Computed values

formula	space group	case	experiment	functional	result
LaTe2	C2/m	-0.75% uniaxial strain along [100]	-	WC	theoretical minimum vertical band gap 0.930 eV
Bi2Te2O7	C2/m, No. 12	uniaxial [100] strain of -1%	-	optB88-vdW	theoretical minimum vertical band gap 2.912 eV
Tl6WO12 (thallium tungsten oxide)	R-3, No. 148	at the lattice parameters of Sc6WO12	-	hybrid DFT (HSE06)	theoretical minimum vertical band gap 2.222 eV
YAgSSe	R-3m	-	-	hybrid DFT (HSE06)	theoretical minimum vertical band gap 2.503 eV; directional harmonic mean hole mass ⟨1/mh*⟩⁻¹ 0.956 m_0
Pb2SnSSe2	P-3m1, No. 164	(10-10) in-plane biaxial strain of +2%, no out-of-plane cell relaxation	-	HISS	theoretical minimum vertical band gap 0.656 eV; strain energy 8.730 meV/atom; average in-plane normal stress (+ tensile, − compressive) 2.430 GPa
β-SeO2	Pmc21	-0.8% biaxial strain in the (001) plane	-	GW (G0W0@r2SCAN)	theoretical minimum vertical band gap 5.942 eV
Hg2Zn3S2Te3	R3m	-	-	hybrid DFT (HSE06)	theoretical minimum vertical band gap 0.181 eV
CsSbO2	C2/c, No. 15	-	-	hybrid DFT (HSE06)	theoretical minimum vertical band gap 3.427 eV
Ba2MgCl6 (barium magnesium chloride)	P-62m, No. 189	-	-	PBE0-1/3+SOC	theoretical minimum vertical band gap 6.176 eV; elastic tensor component C11 59.18 GPa; elastic tensor component C12 30.25 GPa; elastic tensor component C13 27.22 GPa; elastic tensor component C33 67.51 GPa; elastic tensor component C44 -32.47 GPa
gallium mononitride	-	[11-20] axis strained by +2.4%, remaining dimensions unchanged	unstrained GaN (P63mc): band gap = 3.42 eV (direct)	DD-r2SCANH	theoretical minimum vertical band gap 3.295 eV
MgCdSeS	Pmm2, No. 25	-0.75% isotropic strain within the (001) plane	-	HLE17	theoretical minimum vertical band gap 1.793 eV
Ra2YSbO6	Immm, No. 71	at the lattice parameters of Ra2YBiO6	-	DSH	theoretical minimum vertical band gap 6.220 eV